First-principles data

A Zn atom (bonded to 4 O; 2.91 Å from the defect) at interstitial H (charge +1; as a hydroxyl; nearest metals Ga at 2.4 Å, In at 2.6 Å, In at 2.8 Å, Zn at 2.9 Å and Ga at 3.1 Å) in non-crystalline InGaZnO4 formed by cooling at 270 kelvin per picosecond was studied in r2SCAN (remark: such values missed their lab check; a learned potential made the glass), where its ⁶⁷Zn quadrupole coupling C_Q (eQV_zz/h) equals 24.8 MHz and its ηQ equals 0.48.